Calculated properties

SrLaRh2N2 (P-4m2), neutral N interstitial, 24-atom cell, from the pure elements
functional: r2SCAN+D3(BJ)-ATM+SOC
formation energy: 1.07 eV

Fe₃Co₃Pt₂Ni₂ (P4mm)
functional: PBEsol
density of states within about 0.2 eV of the Fermi level: 0.938 states/eV per atom
spin polarisation near the Fermi level: -52.16 %
shear modulus (Hill average): 79.25 GPa
Young's modulus (Hill average): 213.6 GPa
elastic constant C11: 298.9 GPa
elastic constant C12: 184.6 GPa

SrGe2 (Pnma), neutral Sr vacancy (11-fold site), 24-atom cell
functional: RS-DDH
calculated widest gap near the Fermi level: 0.401 eV
calculated gap between filled and empty levels: 0.401 eV

(100) Y₂Au₂Sn surface (P4₂/mnm), thickness t = 11.7 Å
functional: PET-MAD-S 1.6 (machine-learned potential)
surface energy: 1.29 J/m2

TiMo₃Se₃Te₅ (P1), substitutional antimony on the selenium site (Sb_Se) (next to 1 Mo and 2 Ti), 1/6 substitution
functional: r2SCAN
remark: doubtful: it includes the strain energy of another functional's geometry
substitution energy: 2.26 eV

ordered Mg₃In₀.₅Al₀.₅ (P4/mmm), neutral magnesium monovacancy (V_Mg) (next to 4 Al and 8 Mg), 32 atoms per supercell
functional: LDA
density of states within about 0.4 eV of the Fermi level: 0.431 states/eV per atom

(110) Ti₅Pt₄Pd surface (P4/mmm), thickness t = 3.9 Å
functional: r2SCAN
surface energy: 2.12 J/m2

RbLiHgF₆ (P312), neutral native mercury interstitial (Hgᵢ), 27 atoms per supercell
functional: PBEsol
density of states within about 0.4 eV of the Fermi level: 0.437 states/eV per atom

Pd₂₀Te₇ (R3̄), substitutional silver on the palladium site (Ag_Pd) (site 3 of 4), 1/20 substitution
functional: r2SCAN+rVV10
substitution energy: 0.36 eV

ordered Cd₀.₅Hg₀.₅Se₀.₅Te₀.₅ (P3m1)
functional: r2SCAN
lattice constant a: 4.505 Å
lattice constant c: 14.72 Å

Li₄IrO₄ (I4/m)
functional: r2SCAN+D3(BJ)-ATM
remark: not the ground state
largest spin moment on one atom: 1.462 μB

Rb2TeSe2 (Cmc21), (110) surface, 6.3 Å film
functional: N12-SX
ionization energy: 4.01 eV

Sc₈Ru₂Al (Cm), substitutional tungsten on the scandium site (W_Sc) (5-fold site), 1/24 substitution
functional: PBEsol
density of states within about 0.4 eV of the Fermi level: 0.854 states/eV per atom

Y8CoIr3Pd2 (Pm)
functional: PBEsol
volume: 21.9 Å³/atom

(112̄0) CaPdCuGa surface (R3m), thickness t = 12.8 Å
functional: r2SCAN
surface energy: 1.15 J/m2

(112̄0) TaMo₂CN₂ surface (P6̄m2), thickness t = 5.8 Å
functional: HSE06
density of states within about 0.2 eV of the Fermi level: 0.410 states/eV per atom

Zr₄MoIn₃ (P4/mmm), substitutional tantalum on the zirconium site (Ta_Zr) (13-fold site), 1/16 substitution
functional: r2SCAN+SOC
density of states within about 0.4 eV of the Fermi level: 0.598 states/eV per atom

Hf₂TiS₅Se (Cm), isolated sheet, thickness of 2 layers
functional: HSE06+D3
calculated smallest direct gap: 1.313 eV

TiPt₂S₂Se₄ (P3̄m1), neutral selenium-on-sulfur antisite (Se_S), pure-element reservoirs, 36-atom supercell
functional: rMS-RPBEl
remark: doubtful: it includes the strain energy of another functional's geometry
formation energy: 0.20 eV

Pt7Ag5 (P2/m), Au substituting for Ag (next to 5 Ag and 7 Pt), 1 in 10
functional: PBEsol
substitution energy: -0.08 eV

NiAg₆Zn (P4/mmm)
functional: MACE-MPA-0 (machine-learned potential)
elastic constant C44: 46.99 GPa
highest zone-centre vibration of the computed cell: 163.0 cm⁻¹
Poisson's ratio (Hill average): 0.347
longitudinal speed of sound in a polycrystal: 3.635 km/s
transverse speed of sound in a polycrystal: 1.760 km/s
elastic Debye temperature: 230.5 K

ordered InTe₀.₅Se₀.₅ (R3̄m), neutral selenium-on-tellurium antisite (Se_Te), 28 atoms per supercell
functional: HSE06
density of states within about 0.4 eV of the Fermi level: 0.420 states/eV per atom

karrooite (MgTi2O5) (Cmcm), Ca substituting for Ti, 1 in 12
functional: r2SCAN
substitution energy: 6.60 eV

BeAg₂SiSe₄ (I4̄), substitutional manganese on the silver site (Mn_Ag) (site 1 of 2), with 10% manganese
functional: r2SCAN+rVV10
net spin moment of the cell: 4.074 μB
largest spin moment on one atom: 3.978 μB